Computed values

| Crystal | Symmetry | Case | Functional | Remark | Result |
|---|---|---|---|---|---|
| trigonal ZnCdC$_{2}$N$_{4}$ | P-3m1 | m/n superlattice, m = 3, n = 3 | rVV10 | doubtful | hole mass (harmonic mean over directions) 0.748 m_e |
| tetragonal SSe2TeZn4 | I-4, no. 82 | superlattice, 1/1 stacking | PBEsol | - | hole mass (harmonic mean over directions) 0.249 m_e |
| CsRhS2 | R-3m | - | HISS | - | hole mass (harmonic mean over directions) 0.958 m_e |
| chalcopyrite zinc tin phosphide | - | - | r2SCAN | - | hole mass (harmonic mean over directions) 0.185 m_e |
| tetragonal aluminium telluride | I4$_{1}$md | - | TPSS | - | hole mass (harmonic mean over directions) 0.443 m_e; median energy of the optical transitions 4.793 eV |
| trigonal Sr$_{2}$MgH$_{6}$ | P-3m1 | - | LDA | doubtful | hole mass (harmonic mean over directions) 0.450 m_e |
| monoclinic Ba$_{4}$AgAuO$_{4}$F$_{2}$ | C2/m | - | PBEsol | doubtful | hole mass (harmonic mean over directions) 5.637 m_e |
| triclinic Ca2Ba2SeSTe2 | P-1, no. 2 | superlattice, 2/2 stacking | r2SCAN | - | hole mass (harmonic mean over directions) 0.476 m_e |